| formula | symmetry | system | theory | calculated band gap [eV] | experiment |
|---|---|---|---|---|---|
| NbFeGe | Pnma | (001) surface, 10.5 Å film | HSE03 | 0.00 | - |
| Sr<sub>2</sub>Au<sub>2</sub>Al | Fdd2 | (100) surface, 8.1 Å slab | HSEsol | 0.00 | - |
| Rb<sub>4</sub>CuAu<sub>3</sub>O<sub>8</sub> | Cm | - | evGW0@PBEsol | 3.53 | - |
| corundum-type In2O3 | R-3c | (0001) surface, 4.9 Å film | HSE06 hybrid DFT | 2.56 | bulk In2O3 (corundum type, R-3c): band gap = 3.0 eV (approximate) |
| KClF<sub>2</sub> | R-3m | (11-20) surface, 10.8 Å slab | SCAN+rVV10 | 3.75 | - |
| L21 YPd<sub>2</sub>Sn | - | (110) surface, 4.7 Å slab | HSE06 hybrid DFT | 0.00 | bulk YPd2Sn (D0_3 (BiF3 type), Fm-3m): band gap = 0 eV (a metal, no gap) |
| In4N3As | P3m1 | (11-20) surface, 9.2 Å film | HSE06 hybrid DFT | 0.23 | - |
| LuBiO3 | R3c | - | HSE06 hybrid DFT | 4.42 | - |